DFT results

Calculations on Cs<sub>2</sub>CdSeSO<sub>6</sub> (R3m, rhombohedral) with GGA-PBEsol yield an average electron effective mass of 0.62 m_0.

With GGA-PBE, we obtain for the cesium rubidium gold selenide CsRbAu<sub>2</sub>Se<sub>2</sub> (Amm2, orthorhombic) an average electron effective mass of 0.52 m_0.

With r²SCAN, we obtain for HgMg<sub>4</sub>ZnS<sub>4</sub>Se<sub>2</sub> (Cm, monoclinic) an average electron effective mass of 0.24 m_0.

Calculations on cubic perovskite barium titanium oxide with DFT-LDA yield an average electron effective mass of 0.54 m_0. Experimentally, BaTiO3 (P4mm) has an electron mass of 6.5 m_e (n-type).

Calculations on TiPBr (P3m1, trigonal) with DFT-LDA (remark: doubtful) yield an average electron effective mass of 1.13 m_0.

With PBE+D3(BJ), we obtain for Zn<sub>6</sub>Ga<sub>2</sub>AlBN<sub>8</sub> (P1, triclinic) an average electron effective mass of 0.22 m_0.

With PBE+D3(BJ), we obtain for Sb2SeSTe (Pm) an average electron effective mass of 0.21 m_0.

With GGA-PBEsol, we obtain for MgZn<sub>3</sub>Si<sub>4</sub>N<sub>8</sub> (P1, triclinic) an average electron effective mass of 0.34 m_0.

Calculations on a 2D sheet of ZrPtS<sub>2</sub>Se<sub>2</sub> (Pm, monoclinic) (1 ML) with rev-vdW-DF2 yield an average electron effective mass of 0.41 m_0.

Calculations on Cd<sub>2</sub>Zn<sub>2</sub>Te<sub>3</sub>Se (R3m, rhombohedral) with PW91 yield an average electron effective mass of 0.08 m_0.

With r²SCAN, we obtain for Na4MoWO8 (F-43m) (remark: doubtful) an average electron effective mass of 7.53 m_0.

Calculations on the lead tin sulfide PbSnS<sub>2</sub> (P2<sub>1</sub>/m, monoclinic) with DFT-LDA (remark: doubtful: the cells may differ in a second way, such as a distortion that only some of them made, so their differences needn't come from the stated change) yield an average electron effective mass of 0.21 m_0.

Calculations on Ga3AlSb4 (Amm2) with DFT-LDA (remark: doubtful: the gap is so narrow that the bands may be inverted) yield an average electron effective mass of 0.02 m_0.

Calculations on the aluminum indium gallium phosphide Al<sub>2</sub>InGa<sub>3</sub>P<sub>6</sub> (Cm, monoclinic) with r²SCAN (remark: doubtful) yield an average electron effective mass of 0.26 m_0.

With r2SCAN+D3(BJ), we obtain for Mg2ZnCl6 (C2/m) an average electron effective mass of 0.58 m_0.

Calculations on a 2D sheet of Cu<sub>2</sub>SO<sub>4</sub> (dicopper sulfate) (Fddd, orthorhombic) (3-layer slab) with rVV10 yield an average electron effective mass of 0.74 m_0.